First-principles data

r²SCAN predicts that orthorhombic Ca2 In2 O5 [Pmm2, #25] has a volume of 16 Å³/atom.
GGA-PBEsol gives orthorhombic O4 Ru1 Ti1 [Pmn2_1, #31] (uniaxially strained by -2.25% along [001], zero transverse strain) an energy relative to the unstrained cell of 5.223 meV/atom and a uniaxial stress, positive in tension of -6.772 GPa.
HSE06@PBE predicts that Ge5SiN8 [Pm] has a calculated smallest direct gap of 3.567 eV.
MACE-MPA-0 (machine-learned potential) gives LuIn2GaO6 [R3] a bulk modulus of 154 GPa.
GGA-PBEsol predicts that monoclinic Co1 Cr1 Sb4 [P2/m, #10] has a net magnetic moment of 0.3 μB/atom.
r²SCAN predicts that rhombohedral Mg1 O5 Zn4 [R3m, #160] (remark: doubtful: it includes the strain energy of another functional's geometry) has a formation energy of -1.9 eV/atom.
GGA-PBEsol predicts that Sb2TiAlO6 [Pmm2] has a net magnetic moment of 0.1 μB/atom.
SCAN gives hexagonal Ag1 Co2 Cu1 [P-6m2, #187] (remark: doubtful: it includes the strain energy of another functional's geometry) a formation energy of 0.3 eV/atom.
GGA-PBEsol predicts that rhombohedral In2 P1 Sb1 [R-3m, #166] has a lattice constant a of 3.937 Å, a lattice constant c of 21.26 Å, a density of 6.672 g/cm³ and a mean distance to the nearest neighbour of 2.809 Å.
WC predicts that B1 scandium monosulphide ((001)-plane biaxial strain: -1%) (remark: without LO-TO splitting) has a highest zone-center phonon frequency of 342 cm-1.
AM05 predicts that a freestanding sheet of Cl6 Ni1 Ru1 has an electron affinity of 5.7 eV.
GFN1-xTB (tight binding) predicts that trigonal C8 Si7 Zr1 [P3m1, #156] has a mean electron effective mass of 5.15 m_e.
CHGNet 0.3.0 (machine-learned potential) gives B2 YAu a bulk modulus of 77 GPa.
GGA-PBEsol predicts that monoclinic F8 Fe1 Mn3 [P2/m, #10] has a formation energy of -2.2 eV/atom.
GGA-PBE predicts that cubic Li2 Mg1 Sn1 [Fm-3m, #225] has a formation energy of -0.3 eV/atom.
MS2 predicts that Ruddlesden-Popper Sr2ZrO4 [I4/mmm] (remark: doubtful) has a mean electron effective mass of 0.53 m_e.